Calculated properties

rev-vdW-DF2//r²SCAN+rVV10 predicts that the reaction N-H* + Hf(NMe2)4 → N-Hf(NMe2)3* + HNMe2 (first ligand exchange) on amorphous Si3N4 with 4.3 NH2 and 4.3 NH per nm² (periodic surface cell, 1.16 nm²) (remark: not checked against measurements; one patch of a glass that a learned potential made) has an E(separated products, best site found) − E(separated reactants) of -0.98 eV.
RPBE//rev-vdW-DF2 predicts that the surface step AlH₂(N(CH₃)₃)* → AlH₂* + N(CH₃)₃* on the Al/Ni-terminated NiAl(110) surface (remark: this method puts whole depositions too far uphill) has a ΔE_rxn (species adsorbed separately) of 0.28 eV.
rev-vdW-DF2//r²SCAN+rVV10 gives the etch step (*O)2SiF2 + HF(g) + HF(g) → (*O)SiF3 + *OH + HF(g) (HF breaking the Si-O back bond, with a second HF as the proton's relay) on α-quartz SiO2(0001) with 9.7 F per nm² (1.44 nm² cell) (remark: not checked against measurements) an energy of co-adsorption of both molecules prior to reaction (exothermic negative) of -0.50 eV, a reaction energy from separated reactants to separated products of 0.00 eV, an E(separated products) − E(separated reactants) at the best site found of -0.32 eV and a final-state energy relative to the separated reactants (products still adsorbed) of -0.26 eV.
r²SCAN on PBEsol geometries gives random vacancies on the Al sublattice of cubic IrAl (Pm3̄m) (defect-to-lattice-site ratio 6.1:100, corresponding to 12% of the aluminum positions) an approximate percentage of the projected density of states at EF on Ir atoms of 97 % and an approximate percentage of the projected density of states at EF on Al atoms of 3 %.
HISS predicts that the N-for-O substitution in amorphous In-Ga oxide with 1 In to every 1 Ga (at an O site with original bond lengths of 1.84 and 1.85 Å (Ga–O) and 2.18 Å (In–O)) (remark: a learned potential made the glass; not checked against measurements, and a related check on crystals missed; a single hole may be bound too weakly; one site in one model) has a U_eff of 0.82 eV.
r²SCAN on r²SCAN+rVV10 geometries predicts that a Mo atom (in MoO2; bonded to 2 O, and to 3 O of the surface) of the adsorbed product of the step MoO2Cl* → MoO2* + Cl* (earlier: MoO2Cl2 dissociates at its bond to Cl) on bare w-ZnO(101̄0) (adsorption density 0.75 nm⁻²) (remark: the product may have lower forms; less sure, as electrons probably drifted into a level that the hole pulls down) has a net Bader charge of the core-ionized molybdenum atom, core-hole charge included of 2.35 e and an increase in the adsorbate's Bader electron population with the core hole (an overestimate of the charge transfer) of 0.83.
BEEF-vdW on rev-vdW-DF2 geometries gives an ordered monolayer of the carboxylic acid C13H26O2 (R-COOH → RCOO* + ½ H2, R = dodecyl) on pristine Au(111) (remark: this kind of calculation missed its lab check; without the herringbone reconstruction) a surface coverage that minimizes the energy per molecule (out of 3.92, 4.58 and 5.49) of 4.58 molecules/nm².
r²SCAN gives Sc replacing Ti at the I2 fault, (0001) plane, in hexagonal Ti (P6₃/mmc) a d_min(Sc–X) at the site nearest the fault plane, X = any neighboring atom of 2.942 Å, a dNN(Sc) far from the fault of 2.931 Å and a relaxation volume Ω_rel in the bulk-like region distant from the fault of 5.6 Å^3.
rev-vdW-DF2 predicts that HCOO-covered Mo(111) (cell cross-section 1.2 nm^2) (remark: the surface itself rearranges) has a coverage-dependent average formation energy per adsorbate, θ = 11.6 nm⁻², relative to H₂O, CH₄ and H₂ in the gas phase of 0.99 eV.
CCSD(T)//PBE0-D3(BJ) predicts that the gas-phase reaction InMe3 + HF → InMe2F + CH4 (remark: not checked against measurements; the barrier from the reactants' complex may be much higher) has a Δ‡H (one step, 298 K, from separated reactants) of 10.3 kJ mol⁻¹.
r²SCAN-D4//ωB97X-D3(BJ) gives gaseous MoOCl(NEtMe)⁻ (doublet, anion of: chloro(ethylmethylamido)oxomolybdenum) an electronic spin-state splitting E_quartet − E_doublet of 0.10 eV.
CCSD(T)//PBE0-D3(BJ) gives the gas-phase reaction Al(nPr)Cl2 → AlHCl2 + propene (remark: the same calculation in ωB97M-V missed its lab check) a one-step enthalpy of the transition state relative to the reactants at 298 K of 139.7 kJ mol⁻¹.
HSE06 on r²SCAN+rVV10 geometries gives (Mg, Ti)-codoped GaN in the rocksalt structure (16.7% and 16.7% of cation sites, respectively) (cell and ions relaxed to zero stress, single Ga₃₂Mg₈Ti₈N₄₈ SQS cell) (remark: not checked against measurements) a valence band offset relative to the wurtzite phase (anion-aligned) of -0.07 eV and a ΔEc relative to wurtzite (anion-aligned) of -0.25 eV.
RPBE//rev-vdW-DF2 gives TaCl₂* → TaCl* + Cl* on the Si-terminated TaSi₂(101̄2) surface (remark: this method puts whole depositions too far uphill) a ΔE_rxn (species adsorbed separately) of -0.16 eV.
r²SCAN predicts that Fe substituting for Ru at the unstable stacking fault for [001] slip on the (110) plane of cubic RuAl (Pm3̄m) (remark: this method probably overstates the magnetism) has a Q_Bader(Fe), site nearest the fault plane of -0.30 e, a d_min(Fe–X) at the site nearest the fault plane, X = any neighboring atom of 2.447 Å, a Bader charge on Fe in the bulk-like region far from the fault of -0.13 e and a dNN(Fe) far from the fault of 2.671 Å.
PBEsol on r²SCAN geometries gives Ga replacing In at the I2 fault, (0001) plane, in hexagonal InN (P6₃mc) (charge state 0) (remark: not checked against measurements) an E_seg at the site nearest the fault plane, negative for binding of 0.016 eV and a ΔE_seg (most favorable site near the fault, negative = segregation favored) of -0.001 eV.
r²SCAN gives low-density amorphous InGaZnO₄ (mass density 5.53 g/cm³) containing an Cl_i defect (charge -1, as a chloride ion, with Cl bonded to Zn at 2.24 Å, Zn at 2.36 Å) (remark: a learned potential made the glass) a highest harmonic wavenumber of the defect with the host atoms frozen of 266 cm^-1 and a Bader charge q_Bader of that Cl of -0.63 e.
r²SCAN+rVV10//rev-vdW-DF2 predicts that the step with initial state cyclo[C(CH₃)(O)CHCHCHCH]* and final state CH₃C(O)CHCHCHCH* on Ir (211) (remark: the same calculation in rev-vdW-DF2 missed its lab check) has a reaction barrier measured from the adsorbed reactant of 1.14 eV.
r²SCAN gives tetragonal Al₃Hf (I4/mmm) (D0_22 structure) (remark: not checked against measurements) a Schottky disorder energy per formula unit, well-separated vacancies of 8.65 eV, an E_f of an antisite pair at infinite separation of 3.28 eV, an Al Frenkel pair formation energy for well-separated defects of 3.11 eV and a Hf Frenkel pair formation energy for well-separated defects of 5.72 eV.
RPBE predicts that cubic Ge (Fd3̄m) (under uniaxial tension along [211], all other stress components relaxed) has a σ_true at 1% tensile strain of 1.05 GPa, a σ_true at 2.5% tensile strain of 2.55 GPa, a σ_true at 5% tensile strain of 4.82 GPa, a σ_true at 7.5% tensile strain of 6.69 GPa, a σ_true at 10% tensile strain of 8.27 GPa and a σ_true at 12.5% tensile strain of 9.55 GPa.
RPBE + harmonic transition-state theory on rescaled rev-vdW-DF2 geometries and vibrations predicts that inward diffusion of H at the Si-terminated IrSi(011) surface (axes b < a < c, 1.3 H atoms/nm², from its most stable site on the surface to that up to 2.15 Å deep, no tunneling) (remark: not checked against measurements) has a log₁₀(k/s⁻¹) at 200 °C of -1.8, a log₁₀(k/s⁻¹) at 300 °C of 0.8 and a log₁₀(k/s⁻¹) at 400 °C of 2.6.
r²SCAN gives wurtzite AlN with Sc on 41.7% of the cation sites ((0001) film at -1% biaxial strain, one quasi-random Al28Sc20N48 cell, single domain) (remark: not checked against measurements; functionals disagree widely) a 33 component of the piezoelectric stress tensor e of 2.27 C m⁻².
r²SCAN+rVV10//rev-vdW-DF2 gives CH₂CHCC* → CHCHCC* + H* on the Mo/N-terminated β-Mo₂N(001) surface (remark: not checked against measurements; the program warned about an electronic state) a ΔE_rxn (species adsorbed separately) of 0.07 eV.
HSE06 gives the N_O-H complex near the amorphous Al₂O₃/bixbyite In₂O₃(001) interface (7.2 Å from interface 1, on the bixbyite In₂O₃ side) (remark: one site in one model; a metastable level; the passivant doesn't stay bonded at the defect; this method missed its lab check) a charge-transition level (+3/+2) above the valence band edge of bixbyite In₂O₃ of 1.57 eV, a charge-transition level (+2/+1) above the valence band edge of bixbyite In₂O₃ of 1.21 eV and a charge-transition level (+1/0) above the valence band edge of bixbyite In₂O₃ of 0.88 eV.